{"compound": "hydroxylated rutile SnO2(110), with 4.7 terminal OH and 4.7 bridging OH per nm²", "system": "ordered monolayer of the silanetriol C18H40O3Si (O-H* + R-Si(OH)3 → O-Si(OH)2R* + H2O, R = octadecyl)", "method": "r²SCAN+rVV10 on rev-vdW-DF2 geometries", "remark": "not checked against measurements; sensitive to the slab's thickness; the silanes aren't cross-linked; a small difference, which magnifies errors", "reaction energy per added molecule (on going from 3.11 to 4.66 per nm², negative if favourable) [eV]": -1.3}
{"compound": "bare (110) surface of NiAl", "system": "ordered monolayer of the sulfonic acid C12H26O3S (R-SO3H → RSO3* + ½ H2, R = dodecyl)", "method": "optB88-vdW on rev-vdW-DF2 geometries", "remark": "not checked against measurements; a small difference, which magnifies errors", "reaction energy per added molecule (on going from 3.46 to 4.33 per nm², negative if favourable) [eV]": -3.5}
{"compound": "adsorbate-free rutile-type TiO2(110)", "system": "ordered monolayer of the thiol C11H24S (R-SH → RS* + H*, R = undecyl, H* on a surface anion)", "method": "BEEF-vdW on rev-vdW-DF2 geometries", "remark": "not checked against measurements; sensitive to the slab's thickness; a small difference, which magnifies errors; at one density or more, protons moved, so the layer isn't quite the equation's product", "reaction energy per added molecule (on going from 2.61 to 3.49 per nm², negative if favourable) [eV]": -0.3}
{"compound": "ZrO2(-111) (monoclinic, clean surface)", "system": "ordered monolayer of the phosphonic acid C12H11O3P (R-PO(OH)2 → RPO3H* + H*, R = biphenyl-4-yl, H* on a surface anion)", "method": "optB88-vdW on rev-vdW-DF2 geometries", "remark": "not checked against measurements; a small difference, which magnifies errors; at one density or more, a proton has passed between the heads, so the equation gives their average form; at one density or more, protons moved, so the layer isn't quite the equation's product", "reaction energy per added molecule (on going from 2.25 to 4.51 per nm², negative if favourable) [eV]": -3.0}